Task: estimate the GGA-PBEsol result for the band of the symmetric C-H stretch of CH3 bonded to Si (one mode per cell) at the reacting site after the step SiH3CH3(g) → SiH2CH3* + H* (at the two atoms of one dimer (bare Si and bare Ge)) on Si(001)-2×1 surface without adsorbates (2.4 nm² cell) (remark: not checked against measurements; the product may have lower forms).
Answer: infrared intensity per cell for polarization perpendicular to the surface 0.0 km/mol

Q: What does GGA-PBEsol give for the band of the bend of OH bonded to Si (mixed with the antisymmetric Si-O stretch of OH bonded to Si; motion of the slab's own bonds; the lower in wavenumber of 2 such; 5 modes per cell) on α-quartz SiO2(0001) with 9.7 geminal silanols per nm² (1.4 nm² cell) (remark: not checked against measurements; rough, from few k-points)?
A: The per-cell infrared absorption intensity summed over x and y in the surface plane is 530 km/mol.